Computed values

## titanium monoarsenide (Fm-3m, #225), -3% (001) biaxial strain
DFT-PBE results
density of electronic states g(E) within roughly 0.2 eV on either side of the Fermi level: 0.741 states/eV per atom
average band velocity magnitude at EF: 4.513 10⁵ m/s
ΔE vs. the undeformed cell: 32.94 meV/atom
⟨σ∥⟩ (tension positive): -10.95 GPa

## GaBP2 (P3m1), -0.8% biaxial strain in the (0001) plane
DFT-PBEsol results
volume: 15 Å^3/atom

## BaO3P (P21/c, #14), [100] axis strained uniaxially by +3%
DFT-PBEsol results
volume: 18 Å^3/atom

## AgMo (Cmmm, #65), -0.8% (100) biaxial strain
DFT-r2SCAN results
lattice parameter a: 3.421 Å
cell parameter along the b axis: 4.037 Å
lattice constant c: 4.675 Å
density: 10.48 g/cm^3
mean distance to the closest neighbouring atom: 2.646 Å
shortest bond length from Mo to its first coordination sphere: 2.646 Å